First-principles data

| Compound | Space group | System | Functional | Result |
|---|---|---|---|---|
| Ga4P2AsSb | R3m | - | r²SCAN | formation energy per atom -0.4 eV per atom |
| (11-20) Al3As2P surface | P3m1 | 4.0 Å film | r²SCAN | electron affinity (EA) 3.7 eV |